Relaxed structures from a DFT study of interstitial H at the Sb core of the 90° Shockley partial in GaSb (F-43m)

They can include metastable forms and reference structures, such as a clean host or a free molecule. Learned potentials proposed many of the starting structures, and made any amorphous part.

The defect in the dipole's cell (Ga288HSb288, charge +3), relaxed in r2SCAN:
577
Lattice="21.2393 -21.3152 0.0118 23.7565 21.3152 -0.032 0 0 17.3492" pbc="T T T"
Sb 22.129 -18.204 0.012
Ga 24.607 -17.306 0.013
Sb 24.49 -14.65 0.008
Ga 19.5 -13.737 0.012
Ga 26.958 -13.719 0.002
Sb 11.881 -11.084 0.019
Sb 19.449 -11.077 0.007
Sb 26.92 -11.077 -0.001
Ga 21.958 -10.202 0.004
Sb 29.425 -7.569 -0.007
Sb 21.983 -7.541 0.005
Ga 24.49 -6.658 0
Ga 31.918 -6.713 0.013
Ga 9.308 -6.62 0.017
Ga 16.984 -6.643 -0.001
Sb 31.96 -4.061 0.013
Sb 9.218 -3.952 0.018
Sb 24.603 -3.996 -0.001
Ga 4.154 -3.103 0.019
Ga 19.652 -3.107 -0.001
Sb 20.006 -0.459 -0.001
Ga 1.235 0.452 0.032
Sb 22.852 3.105 -0.006
Sb 15.523 3.229 0
Ga 25.372 4.013 -0.009
Ga 17.998 4.054 -0.002
Sb 33.09 6.632 0.018
Sb 18.07 6.688 0.005
Sb 25.498 6.671 -0.003
Ga 20.554 7.565 -0.004
Ga 28.017 7.552 -0.003
Sb 13.125 10.177 -0.017
Sb 20.577 10.213 0.002
Sb 28.063 10.216 -0.001
Ga 15.611 11.04 0.025
Ga 23.064 11.108 -0.007
Ga 30.579 11.102 0.011
Sb 23.027 13.766 -0.009
Sb 30.558 13.773 -0.003
Ga 18.056 14.571 -0.013
Ga 25.52 14.656 -0.01
Sb 25.412 17.317 -0.017
Ga 20.409 18.173 -0.013
Sb 3.775 -0.446 0.097
Ga 8.598 0.433 0.081
Sb 15.584 13.678 0.066
Ga 34.459 -3.268 0.192
Ga 14.95 0.668 0.33
Sb 34.984 -0.68 0.697
Ga 12.66 0.658 1.338
Sb 37.621 -0.654 1.929
Sb 13.23 -3.859 2.006
Sb 11.878 3.148 2.027
Sb 30.627 -11.103 2.145
Ga 13.175 -6.549 2.096
Ga 15.857 -3.046 2.142
Sb 31.023 -0.551 2.113
Sb 23.722 -0.444 2.147
Ga 26.27 0.457 2.088
Ga 42.526 0.47 2.142
Sb 26.625 3.105 2.149
Ga 37.359 4.035 2.144
Ga 7.04 4.056 2.122
Ga 14.293 4.139 2.132
Ga 9.422 7.583 2.101
Sb 18.409 -18.192 2.179
Ga 20.898 -17.288 2.183
Sb 20.757 -14.636 2.178
Sb 28.189 -14.622 2.153
Ga 15.701 -13.758 2.179
Ga 23.25 -13.753 2.174
Sb 15.663 -11.079 2.17
Sb 23.199 -11.099 2.17
Ga 33.129 -10.294 2.16
Ga 10.62 -10.158 2.193
Ga 18.19 -10.194 2.18
Ga 25.688 -10.21 2.171
Sb 33.113 -7.667 2.164
Sb 25.705 -7.559 2.168
Sb 10.636 -7.462 2.181
Sb 18.215 -7.524 2.185
Ga 20.742 -6.654 2.176
Ga 28.198 -6.693 2.16
Sb 5.458 -3.966 2.196
Sb 20.863 -3.99 2.182
Sb 28.275 -4.039 2.16
Ga 38.004 -3.277 2.173
Ga 30.766 -3.204 2.184
Ga 23.389 -3.095 2.166
Ga 7.969 -3.025 2.229
Sb 16.407 -0.429 2.241
Ga 18.899 0.448 2.199
Ga 5.084 0.458 2.248
Sb 4.6 3.102 2.171
Sb 19.151 3.104 2.17
H 35.624 3.149 2.229
Ga 21.644 4.002 2.165
Ga 29.187 3.976 2.157
Sb 29.287 6.647 2.162
Sb 21.765 6.658 2.166
Sb 36.904 6.652 2.154
Sb 14.352 6.75 2.17
Ga 31.825 7.513 2.206
Ga 16.85 7.555 2.174
Ga 24.261 7.563 2.165
Sb 16.855 10.189 2.189
Sb 24.306 10.224 2.166
Sb 31.866 10.207 2.18
Ga 19.333 11.083 2.17
Ga 26.81 11.117 2.165
Sb 19.293 13.732 2.17
Sb 26.79 13.781 2.162
Ga 21.769 14.631 2.162
Ga 29.298 14.682 2.168
Sb 21.657 17.287 2.154
Ga 24.128 18.192 2.15
Sb 23.786 20.853 2.159
Ga 35.588 -6.822 2.274
Sb 33.833 2.922 2.29
Sb 35.558 -4.188 2.378
Sb 7.671 -0.362 2.413
Ga 33.462 0.299 2.619
Sb 12.67 -0.379 3.87
Ga 12.074 -2.976 4.226
Sb 41.244 -0.469 4.248
Ga 38.673 0.436 4.201
Ga 10.68 4.098 4.226
Sb 24.482 -14.653 4.344
Sb 16.985 -14.638 4.348
Ga 19.497 -13.75 4.345
Ga 26.962 -13.769 4.337
Sb 19.451 -11.091 4.343
Sb 26.905 -11.124 4.335
Ga 29.389 -10.261 4.32
Ga 14.397 -10.153 4.333
Ga 21.959 -10.212 4.34
Sb 21.987 -7.553 4.338
Sb 29.377 -7.629 4.328
Sb 14.412 -7.461 4.304
Ga 31.878 -6.863 4.333
Ga 24.488 -6.66 4.335
Sb 31.872 -4.247 4.332
Sb 24.6 -4.002 4.331
Ga 19.619 -3.085 4.347
Ga 27.103 -3.116 4.328
Sb 27.362 -0.459 4.303
Ga 29.849 0.43 4.253
Ga 1.255 0.461 4.332
Sb 15.442 3.101 4.278
Sb 22.865 3.106 4.33
Sb 8.206 3.222 4.324
Ga 17.927 3.983 4.331
Ga 25.388 4.009 4.321
Ga 40.904 4.022 4.322
Sb 18.039 6.638 4.341
Sb 10.656 6.729 4.257
Sb 25.513 6.673 4.327
Ga 20.527 7.532 4.333
Ga 13.132 7.591 4.337
Ga 28.033 7.567 4.329
Sb 13.118 10.215 4.341
Sb 20.563 10.185 4.334
Sb 28.087 10.239 4.329
Ga 23.05 11.092 4.335
Ga 30.608 11.148 4.339
Sb 23.015 13.75 4.332
Sb 30.622 13.836 4.329
Ga 18.056 14.59 4.347
Ga 25.507 14.641 4.328
Sb 25.39 17.3 4.321
Ga 20.416 18.192 4.317
Sb 22.136 -18.201 4.353
Ga 24.614 -17.302 4.352
Sb 11.882 -11.097 4.355
Ga 16.958 -6.606 4.352
Ga 9.389 -6.5 4.359
Sb 39.22 -4.074 4.364
Sb 17.047 -3.933 4.361
Sb 9.413 -3.789 4.359
Ga 4.123 -3.117 4.353
Sb 3.762 -0.457 4.354
Sb 19.985 -0.437 4.418
Ga 15.154 0.43 4.391
Ga 22.534 0.454 4.355
Sb 30.388 3.056 4.368
Sb 38.384 3.088 4.375
Sb 33.085 6.614 4.411
Ga 35.628 7.521 4.362
Ga 15.62 11.026 4.365
Sb 15.603 13.655 4.405
Ga 34.285 -3.313 4.549
Ga 32.98 3.934 4.584
Ga 8.785 0.655 4.68
Sb 33.783 -0.725 5.09
Ga 11.069 0.643 5.691
Sb 31.131 -0.687 6.269
Sb 37.668 -0.507 6.431
Ga 42.503 0.454 6.424
Sb 11.828 3.131 6.374
Ga 9.431 7.569 6.444
Sb 18.387 -18.205 6.53
Ga 20.881 -17.3 6.523
Sb 20.745 -14.646 6.52
Sb 28.187 -14.614 6.523
Ga 23.241 -13.765 6.516
Ga 15.717 -13.731 6.515
Sb 15.677 -11.063 6.496
Sb 23.19 -11.108 6.512
Sb 30.63 -11.109 6.487
Ga 33.119 -10.261 6.521
Ga 10.621 -10.163 6.526
Ga 18.199 -10.191 6.509
Ga 25.68 -10.222 6.502
Sb 25.693 -7.573 6.505
Sb 33.109 -7.634 6.529
Sb 10.636 -7.468 6.523
Sb 18.229 -7.529 6.503
Ga 20.752 -6.656 6.505
Ga 28.186 -6.721 6.5
Ga 13.17 -6.552 6.493
Sb 28.243 -4.077 6.502
Sb 5.432 -3.998 6.512
Sb 20.874 -3.997 6.502
Sb 13.218 -3.86 6.478
Ga 30.731 -3.29 6.481
Ga 37.962 -3.177 6.509
Ga 23.399 -3.102 6.503
Ga 7.931 -3.049 6.508
Sb 23.74 -0.452 6.514
Ga 26.244 0.476 6.495
Sb 4.599 3.117 6.512
Sb 19.126 3.092 6.505
Sb 26.598 3.12 6.505
Ga 14.311 4.001 6.463
Ga 21.635 3.988 6.495
Ga 29.137 4.011 6.512
Ga 37.04 4.014 6.543
Ga 7.051 4.067 6.52
Sb 14.333 6.65 6.486
Sb 21.759 6.65 6.501
Sb 29.276 6.673 6.506
Sb 36.959 6.674 6.514
Ga 16.819 7.522 6.509
Ga 24.26 7.548 6.497
Sb 16.844 10.164 6.532
Sb 24.302 10.21 6.5
Sb 31.858 10.235 6.518
Ga 19.328 11.056 6.503
Ga 26.807 11.099 6.499
Sb 19.3 13.704 6.501
Sb 26.778 13.763 6.495
Ga 21.766 14.64 6.498
Ga 29.285 14.655 6.493
Sb 21.66 17.301 6.492
Ga 24.134 18.204 6.49
Sb 23.807 20.868 6.467
Ga 35.598 -6.816 6.581
Ga 15.811 -3.009 6.552
Sb 7.339 -0.433 6.615
Ga 4.86 0.457 6.558
Ga 18.674 0.451 6.578
Ga 31.809 7.558 6.552
Sb 35.568 -4.184 6.653
Sb 16.073 -0.349 6.734
Sb 34.528 3.06 6.655
Ga 35.241 0.483 6.943
Sb 11.066 -0.414 8.206
Ga 30.123 0.448 8.545
Sb 14.445 -7.51 8.64
Ga 11.724 -3.007 8.553
Sb 27.541 -0.46 8.592
Sb 41.387 -0.468 8.627
Ga 38.904 0.433 8.554
Sb 30.465 3.09 8.634
Ga 10.697 4.081 8.558
Sb 10.648 6.708 8.611
Ga 13.136 7.547 8.65
Sb 22.13 -18.204 8.694
Ga 24.608 -17.306 8.69
Sb 16.978 -14.633 8.688
Sb 24.49 -14.649 8.684
Ga 19.488 -13.744 8.689
Ga 26.958 -13.718 8.678
Sb 11.882 -11.088 8.697
Sb 19.445 -11.083 8.684
Sb 26.919 -11.077 8.675
Ga 14.406 -10.188 8.669
Ga 21.954 -10.204 8.68
Ga 29.413 -10.215 8.656
Sb 29.425 -7.569 8.669
Sb 21.982 -7.543 8.681
Ga 24.49 -6.658 8.676
Ga 31.917 -6.712 8.69
Ga 9.308 -6.619 8.692
Ga 16.982 -6.644 8.675
Sb 31.962 -4.06 8.69
Sb 39.207 -4.103 8.656
Sb 9.219 -3.951 8.693
Sb 17.102 -3.982 8.669
Sb 24.606 -3.995 8.676
Ga 4.153 -3.102 8.694
Ga 19.651 -3.108 8.675
Ga 27.115 -3.103 8.668
Sb 20.004 -0.459 8.675
Ga 1.233 0.452 8.711
Ga 22.515 0.458 8.658
Sb 8.271 3.11 8.659
Sb 22.848 3.106 8.671
Sb 38.353 3.062 8.681
Sb 15.522 3.229 8.674
Ga 25.368 4.014 8.673
Ga 40.851 4.024 8.666
Ga 17.997 4.055 8.671
Sb 33.096 6.611 8.699
Sb 18.07 6.688 8.679
Sb 25.499 6.671 8.673
Ga 35.623 7.535 8.677
Ga 20.553 7.565 8.67
Ga 28.019 7.553 8.678
Sb 13.125 10.176 8.658
Sb 20.577 10.213 8.677
Sb 28.063 10.217 8.674
Ga 15.611 11.037 8.7
Ga 23.063 11.109 8.668
Ga 30.579 11.105 8.689
Sb 15.585 13.675 8.743
Sb 23.026 13.767 8.667
Sb 30.558 13.775 8.672
Ga 18.056 14.569 8.66
Ga 25.519 14.658 8.665
Sb 25.411 17.318 8.66
Ga 20.404 18.18 8.66
Sb 3.773 -0.445 8.773
Ga 8.599 0.433 8.756
Ga 33.061 3.92 8.753
Ga 34.461 -3.268 8.862
Ga 14.95 0.668 9.004
Sb 34.983 -0.686 9.37
Ga 12.661 0.658 10.013
Sb 37.623 -0.66 10.593
Sb 13.229 -3.859 10.681
Sb 11.879 3.148 10.701
Sb 28.19 -14.621 10.828
Ga 23.247 -13.753 10.848
Sb 15.653 -11.1 10.845
Sb 23.2 -11.097 10.845
Sb 30.628 -11.104 10.82
Ga 33.129 -10.294 10.834
Ga 25.69 -10.204 10.846
Sb 33.113 -7.667 10.838
Sb 25.713 -7.552 10.843
Ga 28.207 -6.679 10.835
Ga 13.174 -6.548 10.771
Sb 28.298 -4.021 10.835
Ga 38.002 -3.276 10.843
Ga 23.388 -3.095 10.841
Ga 15.855 -3.046 10.816
Sb 31.098 -0.504 10.792
Sb 23.722 -0.444 10.822
Ga 26.271 0.459 10.763
Ga 42.512 0.472 10.816
Sb 4.604 3.102 10.846
Sb 19.146 3.104 10.844
Sb 26.631 3.106 10.823
Ga 36.931 3.867 10.838
Ga 21.639 4.003 10.84
Ga 29.2 3.971 10.831
Ga 7.043 4.056 10.796
Ga 14.294 4.139 10.807
Sb 29.293 6.645 10.836
Sb 36.887 6.575 10.83
Sb 14.353 6.75 10.845
Sb 21.764 6.659 10.84
Ga 9.423 7.583 10.776
Ga 16.85 7.555 10.849
Ga 24.26 7.565 10.84
Sb 24.305 10.225 10.84
Ga 19.333 11.084 10.845
Ga 26.809 11.118 10.84
Sb 19.291 13.733 10.845
Sb 26.789 13.783 10.837
Ga 21.767 14.635 10.837
Ga 29.298 14.684 10.843
Sb 21.652 17.29 10.828
Ga 24.124 18.194 10.825
Sb 23.775 20.854 10.835
Sb 18.39 -18.191 10.854
Ga 20.882 -17.289 10.857
Sb 20.754 -14.637 10.852
Ga 15.659 -13.787 10.854
Ga 10.62 -10.156 10.868
Ga 18.177 -10.204 10.854
Sb 10.636 -7.46 10.855
Sb 18.211 -7.531 10.86
Ga 35.587 -6.821 10.949
Ga 20.738 -6.657 10.851
Sb 5.458 -3.965 10.871
Sb 20.862 -3.992 10.857
Ga 30.792 -3.163 10.86
Ga 7.969 -3.025 10.903
Sb 16.406 -0.429 10.916
Ga 18.897 0.449 10.873
Ga 5.084 0.458 10.923
Ga 31.833 7.513 10.879
Sb 16.855 10.189 10.865
Sb 31.867 10.207 10.853
Sb 34.286 3.008 10.964
Sb 35.558 -4.188 11.05
Sb 7.672 -0.362 11.088
Ga 33.54 0.443 11.282
Sb 12.67 -0.379 12.545
Ga 12.074 -2.976 12.901
Sb 41.225 -0.465 12.923
Ga 29.863 0.444 12.909
Ga 38.649 0.451 12.876
Ga 10.681 4.098 12.902
Sb 10.656 6.728 12.932
Sb 22.138 -18.201 13.019
Ga 24.615 -17.301 13.023
Sb 24.483 -14.653 13.017
Sb 16.975 -14.645 13.014
Ga 19.487 -13.755 13.017
Ga 26.963 -13.768 13.011
Sb 11.882 -11.099 13.027
Sb 19.448 -11.095 13.015
Sb 26.906 -11.122 13.009
Ga 29.39 -10.258 12.994
Ga 14.395 -10.154 13.002
Ga 21.956 -10.213 13.013
Sb 21.987 -7.553 13.012
Sb 29.38 -7.625 13.002
Sb 14.412 -7.461 12.977
Ga 31.88 -6.857 13.006
Ga 24.489 -6.659 13.008
Ga 16.958 -6.606 13.025
Ga 9.389 -6.499 13.032
Sb 31.878 -4.239 13.003
Sb 39.214 -4.073 13.039
Sb 24.605 -4.001 13.004
Sb 17.046 -3.934 13.035
Sb 9.413 -3.788 13.034
Ga 4.122 -3.117 13.027
Ga 19.617 -3.085 13.02
Ga 27.108 -3.112 12.999
Sb 3.76 -0.457 13.027
Sb 27.376 -0.456 12.971
Ga 1.252 0.46 13.004
Ga 22.532 0.454 13.027
Sb 15.442 3.101 12.954
Sb 22.861 3.106 13.002
Sb 30.427 3.061 13.026
Sb 38.321 3.097 12.987
Sb 8.207 3.221 12.998
Ga 17.926 3.984 13.007
Ga 25.382 4.01 12.987
Ga 40.847 4.012 12.979
Sb 18.039 6.638 13.017
Sb 25.514 6.674 13
Ga 20.527 7.532 13.007
Ga 35.624 7.519 13.001
Ga 13.132 7.591 13.012
Ga 28.034 7.567 12.997
Sb 13.118 10.215 13.015
Sb 20.562 10.186 13.009
Sb 28.087 10.24 13.002
Ga 15.62 11.027 13.041
Ga 23.049 11.093 13.009
Ga 30.608 11.151 13.009
Sb 23.014 13.751 13.006
Sb 30.621 13.838 13.003
Ga 18.054 14.592 13.023
Ga 25.506 14.642 13.003
Sb 25.388 17.301 12.995
Ga 20.409 18.197 12.992
Sb 19.984 -0.438 13.092
Ga 15.154 0.43 13.066
Ga 33.044 3.909 13.127
Sb 33.09 6.602 13.077
Sb 15.601 13.657 13.081
Ga 34.287 -3.295 13.216
Ga 8.786 0.654 13.355
Sb 33.793 -0.7 13.737
Ga 11.07 0.642 14.367
Sb 31.14 -0.681 14.926
Sb 37.663 -0.504 15.115
Ga 42.499 0.453 15.092
Sb 11.828 3.131 15.05
Ga 14.311 4.001 15.139
Ga 29.134 4.011 15.144
Ga 9.431 7.57 15.118
Sb 23.805 20.868 15.139
Sb 18.391 -18.204 15.168
Ga 20.884 -17.3 15.186
Sb 20.746 -14.645 15.189
Sb 28.188 -14.614 15.196
Ga 23.242 -13.764 15.188
Ga 15.716 -13.73 15.18
Sb 15.677 -11.063 15.167
Sb 23.191 -11.107 15.185
Sb 30.631 -11.108 15.161
Ga 33.119 -10.26 15.195
Ga 10.621 -10.162 15.193
Ga 18.199 -10.191 15.181
Ga 25.681 -10.221 15.176
Sb 25.695 -7.571 15.178
Sb 33.109 -7.632 15.202
Sb 10.636 -7.467 15.197
Sb 18.23 -7.529 15.176
Ga 20.752 -6.656 15.178
Ga 28.188 -6.718 15.173
Ga 13.17 -6.551 15.165
Sb 28.247 -4.073 15.174
Sb 5.432 -3.998 15.187
Sb 20.875 -3.997 15.174
Sb 13.218 -3.859 15.153
Ga 30.736 -3.283 15.151
Ga 37.96 -3.174 15.188
Ga 23.399 -3.102 15.174
Ga 7.932 -3.05 15.182
Ga 15.811 -3.008 15.226
Sb 23.741 -0.453 15.184
Ga 4.86 0.457 15.231
Ga 26.246 0.476 15.158
Sb 4.599 3.117 15.184
Sb 19.127 3.092 15.18
Sb 26.596 3.12 15.167
Ga 21.635 3.988 15.168
Ga 37.038 4.014 15.179
Ga 7.051 4.067 15.194
Sb 14.332 6.65 15.161
Sb 21.759 6.65 15.175
Sb 29.275 6.673 15.176
Sb 36.959 6.674 15.164
Ga 16.819 7.522 15.185
Ga 24.26 7.548 15.169
Ga 31.807 7.56 15.203
Sb 16.844 10.165 15.207
Sb 24.303 10.209 15.174
Sb 31.857 10.237 15.187
Ga 19.328 11.056 15.178
Ga 26.807 11.099 15.171
Sb 19.3 13.704 15.176
Sb 26.779 13.762 15.169
Ga 21.766 14.64 15.172
Ga 29.285 14.654 15.167
Sb 21.658 17.301 15.163
Ga 24.133 18.204 15.164
Ga 35.595 -6.807 15.256
Sb 35.563 -4.173 15.326
Sb 7.339 -0.433 15.289
Ga 18.674 0.45 15.253
Sb 34.527 3.056 15.289
Sb 16.073 -0.349 15.409
Ga 35.23 0.483 15.615
Sb 11.065 -0.414 16.881
Ga 11.723 -3.008 17.228
Ga 30.118 0.437 17.197
Ga 38.918 0.409 17.235
Ga 10.695 4.081 17.233
Ga 14.408 -10.185 17.338
Ga 29.413 -10.215 17.329
Sb 14.445 -7.508 17.313
Sb 39.208 -4.1 17.332
Sb 17.103 -3.981 17.343
Ga 27.112 -3.105 17.338
Sb 27.533 -0.461 17.261
Sb 41.402 -0.474 17.304
Ga 22.518 0.458 17.329
Sb 8.27 3.109 17.334
Sb 30.419 3.088 17.289
Sb 38.429 3.057 17.281
Ga 32.99 3.954 17.295
Ga 40.92 4.038 17.32
Sb 10.647 6.709 17.286
Ga 13.135 7.548 17.325
Ga 35.628 7.54 17.315
Sb 16.99 -14.623 17.354
